formula, system, theory, remark, initial-state indium 1s core-electron binding energy minus its mean value in the film without defects [eV], defect-induced initial-state shift in the In 1s binding energy of the same atom [eV]
a-InGaZnO4 at a low density of 5.53 g/cm³, "In atom (bonded to 6 O; 3.18 Å from the defect) at interstitial H (charge -1; as H on metal; nearest metals Zn at 1.6 Å, Zn at 1.7 Å, In at 3.2 Å, In at 3.4 Å and Zn at 3.4 Å)", r²SCAN, "not checked against measurements; a learned potential made the glass; usually not the lowest form at this charge; without the cell's charged background, about 0.2 eV higher per unit of positive charge; with the core hole its sign may differ", 0.20, 0.29